compound  space group  functional  remark  result  measured
AgCu3V6  Amm2, No. 38  PET-OMat-S (machine-learned potential)  -  G_H 50.18 GPa; isotropic Young's modulus in the Voigt–Reuss–Hill (VRH) scheme 136.1 GPa; highest Γ-point phonon frequency of the simulation cell 297.2 cm-1; ΔE_mix vs. I4/mmm V3Ag2 and I4/mmm V3Cu2 26.93 meV per atom; Hill-averaged Poisson ratio 0.356; longitudinal sound velocity v_l (polycrystalline) 5.485 km/s  -
Ta2LiNaS4  P-3m1, No. 164  PET-MAD-S 1.6 (machine-learned potential)  -  G_H 55.35 GPa; isotropic Young's modulus in the Voigt–Reuss–Hill (VRH) scheme 135.5 GPa; stiffness matrix element C11 174.7 GPa; stiffness matrix element C12 60.11 GPa; stiffness matrix element C13 34.57 GPa; stiffness matrix element C33 139.6 GPa  -
ScPtNiZn  I-4m2  MACE-MPA-0 (machine-learned potential)  -  G_H 47.70 GPa; isotropic Young's modulus in the Voigt–Reuss–Hill (VRH) scheme 129.0 GPa; stiffness matrix element C11 181.5 GPa; stiffness matrix element C12 109.2 GPa; stiffness matrix element C13 136.2 GPa; stiffness matrix element C33 194.3 GPa  -
ZnLiCsTe2  P3m1, No. 156  SevenNet-l3i5 (machine-learned potential)  -  G_H 9.47 GPa; isotropic Young's modulus in the Voigt–Reuss–Hill (VRH) scheme 24.69 GPa; stiffness matrix element C11 33.60 GPa; stiffness matrix element C12 15.84 GPa; stiffness matrix element C13 12.24 GPa; stiffness matrix element C33 41.09 GPa  -
LuYPAsO8  I-4m2, No. 119  PET-OMAD-S (machine-learned potential)  -  G_H 58.77 GPa; isotropic Young's modulus in the Voigt–Reuss–Hill (VRH) scheme 153.7 GPa; stiffness matrix element C11 228.3 GPa; stiffness matrix element C12 54.92 GPa; stiffness matrix element C13 86.83 GPa; stiffness matrix element C33 306.2 GPa  -
Ca4Ta2O9  P63/m  SevenNet-l3i5 (machine-learned potential)  -  G_H 46.41 GPa; isotropic Young's modulus in the Voigt–Reuss–Hill (VRH) scheme 120.3 GPa; stiffness matrix element C11 199.9 GPa; stiffness matrix element C12 96.78 GPa; stiffness matrix element C13 53.21 GPa; stiffness matrix element C33 123.0 GPa  -
SrMg5As4  P-3m1  PET-OMAD-S (machine-learned potential)  -  G_H 28.05 GPa; isotropic Young's modulus in the Voigt–Reuss–Hill (VRH) scheme 71.15 GPa; stiffness matrix element C11 93.39 GPa; stiffness matrix element C12 42.69 GPa; stiffness matrix element C13 26.99 GPa; stiffness matrix element C33 83.42 GPa  -
In3Ca  Pm-3m, No. 221  MACE-MPA-0 (machine-learned potential)  -  G_H 18.09 GPa; isotropic Young's modulus in the Voigt–Reuss–Hill (VRH) scheme 45.20 GPa; stiffness matrix element C11 50.32 GPa; stiffness matrix element C12 19.94 GPa; stiffness matrix element C44 20.32 GPa; Hill-averaged Poisson ratio 0.249  -
Y3LaBa3O9  R3, No. 146  PBEsol  -  G_H 41.44 GPa; isotropic Young's modulus in the Voigt–Reuss–Hill (VRH) scheme 110.3 GPa; stiffness matrix element C11 173.8 GPa; stiffness matrix element C12 88.50 GPa; stiffness matrix element C13 65.55 GPa; stiffness matrix element C33 191.9 GPa  -
ordered InP0.4As0.6  I-4m2, No. 119  GFN1-xTB (tight binding)  -  G_H 17.52 GPa; isotropic Young's modulus in the Voigt–Reuss–Hill (VRH) scheme 47.78 GPa; stiffness matrix element C11 86.17 GPa; stiffness matrix element C12 38.66 GPa; stiffness matrix element C13 50.35 GPa; stiffness matrix element C33 75.39 GPa  -
ordered W2Al0.25Ga0.75  Immm, No. 71  PET-MAD-S 1.6 (machine-learned potential)  -  G_H 106.7 GPa; isotropic Young's modulus in the Voigt–Reuss–Hill (VRH) scheme 275.3 GPa; highest Γ-point phonon frequency of the simulation cell 326.4 cm-1; ΔE_mix vs. I4/mmm W2Al and I4/mmm W2Ga -2.218 meV per atom; Hill-averaged Poisson ratio 0.290; longitudinal sound velocity v_l (polycrystalline) 4.857 km/s  -
Zn2Ba3  P-3m1, No. 164  PET-OMAD-S (machine-learned potential)  -  G_H 9.01 GPa; isotropic Young's modulus in the Voigt–Reuss–Hill (VRH) scheme 22.76 GPa; stiffness matrix element C11 27.62 GPa; stiffness matrix element C12 10.69 GPa; stiffness matrix element C13 10.24 GPa; stiffness matrix element C33 26.35 GPa  -
VYO4  Cmcm, No. 63  PBEsol  -  G_H 34.34 GPa; isotropic Young's modulus in the Voigt–Reuss–Hill (VRH) scheme 88.52 GPa; energy per atom referenced to the I41/amd structure 94.08 meV per atom; Hill-averaged Poisson ratio 0.289; longitudinal sound velocity v_l (polycrystalline) 5.504 km/s  VYO4 (I41/amd): Young's modulus = 133 GPa, Poisson's ratio = 0.33 (single crystal, Nd-doped)
ordered Si0.1Ge0.9  Cm, No. 8  MACE-MPA-0 (machine-learned potential)  -  G_H 43.47 GPa; isotropic Young's modulus in the Voigt–Reuss–Hill (VRH) scheme 109.3 GPa; Hill-averaged Poisson ratio 0.258; theoretical Vickers hardness (H_v, empirical model) 6.563 GPa; longitudinal sound velocity v_l (polycrystalline) 5.203 km/s; v_t (polycrystal) 2.972 km/s  -
TaW2Ru  F-43m  PET-OMat-S (machine-learned potential)  -  G_H 105.5 GPa; isotropic Young's modulus in the Voigt–Reuss–Hill (VRH) scheme 279.2 GPa; stiffness matrix element C11 398.6 GPa; stiffness matrix element C12 194.5 GPa; stiffness matrix element C44 107.9 GPa; Hill-averaged Poisson ratio 0.323  -
BaCuAs  P-6m2  PET-OMAD-S (machine-learned potential)  -  G_H 30.98 GPa; isotropic Young's modulus in the Voigt–Reuss–Hill (VRH) scheme 78.18 GPa; stiffness matrix element C11 110.1 GPa; stiffness matrix element C12 37.10 GPa; stiffness matrix element C13 29.66 GPa; stiffness matrix element C33 84.64 GPa  -
ZrHfN2Se  C2/m, No. 12  PET-OMat-S (machine-learned potential)  -  G_H 81.98 GPa; isotropic Young's modulus in the Voigt–Reuss–Hill (VRH) scheme 207.5 GPa; highest Γ-point phonon frequency of the simulation cell 656.2 cm-1; ΔE_mix vs. P-3m1 Hf2N2Se and P-3m1 Zr2N2Se 0.286 meV per atom; Hill-averaged Poisson ratio 0.266; longitudinal sound velocity v_l (polycrystalline) 5.604 km/s  -
Mo4Ru2Nb3  P-3m1, No. 164  PBEsol  -  G_H 98.69 GPa; isotropic Young's modulus in the Voigt–Reuss–Hill (VRH) scheme 262.2 GPa; stiffness matrix element C11 376.9 GPa; stiffness matrix element C12 179.3 GPa; stiffness matrix element C13 200.1 GPa; stiffness matrix element C33 379.8 GPa  -
Sn2ZrHfS8  I-4m2, No. 119  MACE-MPA-0 (machine-learned potential)  doubtful: the cell is unstable against strain in DFT  G_H 23.89 GPa; isotropic Young's modulus in the Voigt–Reuss–Hill (VRH) scheme 64.83 GPa; stiffness matrix element C11 113.4 GPa; stiffness matrix element C12 27.29 GPa; stiffness matrix element C13 63.38 GPa; stiffness matrix element C33 194.7 GPa  -
Ag2LuY3O4  Amm2, No. 38  MACE-MPA-0 (machine-learned potential)  -  G_H 30.34 GPa; isotropic Young's modulus in the Voigt–Reuss–Hill (VRH) scheme 79.66 GPa; highest Γ-point phonon frequency of the simulation cell 536.7 cm-1; ΔE_mix vs. I4/mmm Y2AgO2 and I4/mmm Lu2AgO2 -0.313 meV per atom; Hill-averaged Poisson ratio 0.313; longitudinal sound velocity v_l (polycrystalline) 4.137 km/s  -
ordered InP0.75As0.25  R-3m, No. 166  MACE-MPA-0 (machine-learned potential)  -  G_H 32.64 GPa; isotropic Young's modulus in the Voigt–Reuss–Hill (VRH) scheme 85.46 GPa; stiffness matrix element C11 117.4 GPa; stiffness matrix element C12 52.15 GPa; stiffness matrix element C13 56.19 GPa; stiffness matrix element C33 107.5 GPa  -
BiZrLi  P4/nmm, No. 129  MACE-MPA-0 (machine-learned potential)  -  G_H 15.72 GPa; isotropic Young's modulus in the Voigt–Reuss–Hill (VRH) scheme 40.20 GPa; stiffness matrix element C11 58.99 GPa; stiffness matrix element C12 30.18 GPa; stiffness matrix element C13 13.50 GPa; stiffness matrix element C33 46.67 GPa  -
LaAcCs2Se4  P2/m, No. 10  PBEsol  -  G_H 18.01 GPa; isotropic Young's modulus in the Voigt–Reuss–Hill (VRH) scheme 45.77 GPa; Hill-averaged Poisson ratio 0.271; longitudinal sound velocity v_l (polycrystalline) 3.244 km/s; v_t (polycrystal) 1.819 km/s  -
CdK2Cl2Br2  I4/mmm, No. 139  PET-OMat-S+D3(BJ) (machine-learned potential)  -  G_H 6.71 GPa; isotropic Young's modulus in the Voigt–Reuss–Hill (VRH) scheme 18.25 GPa; stiffness matrix element C11 42.63 GPa; stiffness matrix element C12 9.59 GPa; stiffness matrix element C13 13.35 GPa; stiffness matrix element C33 36.07 GPa  -